First-principles data

[HSE06] Ag2F5Fe [No. 71]: sizes of the largest moments within atomic spheres (Fe) = 4.10 μB